Q: What does r²SCAN give for Sc2CoCu (P4/mmm)?
A: The states at the Fermi level is 0.64 per eV per atom.

Task: estimate the r2SCAN+rVV10 result for C₁₄H₁₆N₂S (P1̄, #2).
Answer: computed least direct gap 3.32 eV

Q: What does r²SCAN give for CaScTiPt₂ (I4̄m2, #119)?
A: The states at the Fermi level is 0.88 per eV per atom.

Q: What does r²SCAN give for ScZrMnSi2 (C2/m)?
A: The plasma frequency is 1.58 eV, the rms Fermi velocity is 1.99 ×10⁵ m/s, the resistivity times mean free path is 42.0 ×10⁻¹⁶ Ω m², the lowest plasma frequency is 1.33 eV, the highest plasma frequency is 1.93 eV and the resistivity times mean free path along best axis is 28.1 ×10⁻¹⁶ Ω m².

Q: What does r²SCAN give for MgTiPt₂ (P4/mmm, #123)?
A: The interband ε2 (0.5 eV) is 55, the interband ε2 (0.75 eV) is 61, the interband ε2 (1 eV) is 47, the interband ε2 (1.25 eV) is 38, the interband ε2 (1.5 eV) is 32 and the interband ε2 (2 eV) is 18.

Task: estimate the r²SCAN result for Sc₂CuAl (Amm2, #38).
Answer: interband ε2 (0.5 eV) 55, interband ε2 (0.75 eV) 48, interband ε2 (1 eV) 42, interband ε2 (1.25 eV) 30, interband ε2 (1.5 eV) 19 and interband ε2 (2 eV) 12

Q: What does r²SCAN give for MgCr₄S₈ (R3m, #160)?
A: The electrons per atom (filled shells, Cr 3d) is 4.7, the band centre from the Fermi level (filled shells, Cr 3d) is -2.32 eV, the electrons per atom (filled shells, S 3p) is 4.7 and the band centre from the Fermi level (filled shells, S 3p) is -2.92 eV.

Task: estimate the r²SCAN result for Hf₃Mn₂Co₇ (R3̄m, #166).
Answer: states at Fermi level with spin-orbit coupling 0.77 per eV per atom and cohesive energy with spin-orbit coupling 4.96 eV/atom